Calculated properties

With harmonic transition-state theory on RPBE//rev-vdW-DF2, we obtain for the reaction CH3C(O)CC(CH3)O* → CH3C(C)O* + CH3CO* on Ru/Si-terminated CsCl-type RuSi(110) a log10 of the forward rate constant in s⁻¹ (200 °C) of -3.8, a log10 of the forward rate constant in s⁻¹ (300 °C) of -1.0, a log10 of the forward rate constant in s⁻¹ (400 °C) of 0.9 and a log10 of the backward rate constant in s⁻¹ (300 °C, per site at unit coverages) of 5.1. Calculations on HF/AcOH-induced Si–O scission in Si(OSiH3)2F-OSiH3 (a cluster mimicking SiO2) in aqueous medium (reactants plus 3 explicit H2O, preformed etchant complex conc. 1 M, associative mechanism) with r2SCAN-D4/SMD//B3LYP-D4 (remark: this method missed its lab check; the change with temperature is unreliable) yield a log10 of the Eyring rate per bond in s⁻¹ (80 °C, 1 mol/L of preassociated etchant) of 4.9. With RPBE//r2SCAN+rVV10, we obtain for the etch step *TiCl2 + *O + HF(g) + H2O(g) → *TiCl2-F + *O-H + H2O(g) (HF splitting its H-F bond over TiCl2 and O, with H2O as the proton's relay) on chlorinated rutile TiO2(110), with 2.6 terminal Cl and 2.6 bridging Cl per nm² (at a site where one Ti atom starts bonded to O at 1.83, O at 1.84, O at 1.96, O at 2.01, Cl at 2.47, Cl at 2.50 Å, 1.15 nm² cell) (remark: not checked against measurements; a barrierless path may exist; a higher saddle may lie on the way; includes the strain of a crowded layer; other bonds change too; sensitive to the slab's thickness; the barrier may be largely the molecule's release from another site; the product isn't quite the equation's; the saddle covers only a later part of the step; the saddle covers only part of the step) a reverse barrier (from the adsorbed products) of 0.26 eV. With scalar-relativistic PBE0, we obtain for an isolated pair of neutral Kr and Sn atoms (lowest electronic state found, classical scattering by the repulsive part of the potential, by centre-of-mass energy) (remark: not checked against measurements) a momentum-transfer cross section (at 100 eV) of 5.23 Å², a momentum-transfer cross section (at 300 eV) of 3.21 Å², a momentum-transfer cross section (at 1000 eV) of 1.79 Å² and a momentum-transfer cross section (at 3000 eV) of 0.931 Å².